DFT results

Ta4Pd3Te16 [C2/m], structure optimized with r2SCAN, axes chosen so that a > c > b by LAK (remark: without dispersion, so weakly bound layers or chains may lie too far apart) => ⟨vF⟩ 3.79 ×10⁵ m/s
Ta2NiSe7 [C2/m], r2SCAN structure, axes b < a < c by r2SCAN meta-GGA (remark: without dispersion, so weakly bound layers or chains may lie too far apart) => ⟨vF⟩ 2.80 ×10⁵ m/s
Nb7B4C4 [Immm], structure optimized with r2SCAN, axes chosen so that c > b > a by LAK => ⟨vF⟩ 5.99 ×10⁵ m/s
LuPdGe [Imm2], r2SCAN-relaxed structure, a < c < b by r2SCAN meta-GGA => ⟨vF⟩ 5.18 ×10⁵ m/s